First-principles data

1. Ca2NbN3(110) surface (C2/c), film 10.8 angstroms in thickness: TPSS ionization potential 2.33 eV
2. Sr2CaP4(010) surface (Fdd2), film 4.3 angstroms in thickness: TASK ionization potential 2.90 eV
3. Pb4S2SeTe(100) surface (C2/m), film 14.0 angstroms in thickness: r2SCAN meta-GGA ionization potential 5.53 eV
4. H3OBr (R3m), atomically thin sheet, 2 layers thick: TASK (remark: doubtful) ionization potential 8.15 eV
5. ZnMoO4 (P21/c), (010) surface, 10.2 Å film: HSE12 ionization potential 9.09 eV
6. CaAl2Si2-type BaMg2As2 (P-3m1), (11-20) surface, 6.7 Å film: HSE12s+SOC ionization potential 4.13 eV
7. Cs2LaAgI6, film, in (10-10) orientation,, approximately 7 Å thick, with Br on the outermost I sites: HSEsol ionization potential 5.84 eV
8. IrSbTe (P213), (001) surface, 9.6 Å film: N12-SX ionization potential 4.86 eV
9. LiInSi2O6 (C2/c), (001) surface, 7.6 Å film: r2SCAN+D3(BJ) ionization potential 6.26 eV
10. AlNbO4(010) surface (C2/c), film 15.1 angstroms in thickness: SOGGA ionization potential 6.91 eV
11. NaBeP (P4/nmm), (100) surface, 5.6 Å film: r2SCAN+D4 ionization potential 3.90 eV
12. HgZn2S3 (Imm2), (100) surface, 5.8 Å film: DFT-LDA ionization potential 6.13 eV
13. InScO3(11-20) surface (R3m), film 5.1 angstroms in thickness: r2SCAN meta-GGA ionization potential 6.17 eV
14. V2CdBr6, sheet: HSE06+SOC ionization potential 6.48 eV
15. Ag5F4Br(100) surface (I4/m), film 3.9 angstroms in thickness: DFT (PBEsol) ionization potential 5.62 eV
16. Pb2Sn4S3Se3 (P-3m1), (10-10) surface, 10.8 Å film: r2SCAN meta-GGA ionization potential 4.70 eV
17. BaI4(100) surface (P-1), film 17.2 angstroms in thickness: DFT (PBEsol) ionization potential 5.89 eV
18. Li2O(001) surface (P4_2/mnm), film 12.2 angstroms in thickness: HISS ionization potential 6.38 eV
19. Ge2Bi2Se5 (P-3m1), atomically thin sheet, 2 layers thick: rSCAN ionization potential 5.52 eV
20. Sr3CoC3N3 (P63/m), (0001) surface, 10.7 Å film: DFT (PBEsol) ionization potential 2.34 eV
21. GaAl4AsSb4(11-20) surface (R3m), film 8.6 angstroms in thickness: DFT (PBEsol) ionization potential 4.90 eV
22. Mg2ZnN2(110) surface (I4/mmm), film 6.6 angstroms in thickness: rev-vdW-DF2 ionization potential 4.60 eV
23. KTcO3(001) surface (P2_1/m), film 13.0 angstroms in thickness: HISS ionization potential 5.54 eV
24. half-Heusler ZrPdGe(110) surface, film 4.3 angstroms in thickness: DFT (PBEsol) ionization potential 4.05 eV